First-principles data

Formula  System  Method  Remark  Result
bare Ru(0001)  Al atom (bonded to 3 Ru of the surface) of the adsorbed product of the step AlMe2* → AlMe* + Me* (earlier: AlMe3 monomer dissociates at its bond to Me), coverage 0.99 per nm²  RPBE ΔSCF on r²SCAN+rVV10 geometries  its lab check passed, but had no case like this; one Me had left the Al atom beforehand, which the equation doesn't show; its calibration, in a metal, may not carry over; the product may have lower forms  core-level Al 2p3/2 binding energy (from the Fermi level, calibrated to one measured line) 72.03 eV
clean α-Al2O3(0001) surface  surface Al atom (bonded to 3 O, and to C of the adsorbate; 0.5 Å above the adsorbate-free surface's top heavy atom) beside intact adsorbed C2H2, surface concentration Γ = 0.73 nm⁻²  r²SCAN ΔSCF on r²SCAN+rVV10 geometries  its calibration, in a metal, may not carry over  core-level Al 2p3/2 binding energy (from the vacuum level of the adsorbate-free surface, calibrated to one measured line) 78.14 eV